Calculated properties

Compound & Space group & Method & D(E) averaged from about 0.2 eV below to about 0.2 eV above E_F [states/eV per atom] & DOS spin polarization near E_F [%] & Maximum site-projected spin moment [Bohr magnetons] \\
\hline
rhombohedral CuMg3O4 & R-3m, rhombohedral & vdW-DF-C09 & 0.505 & -99.97 & 0.588 \\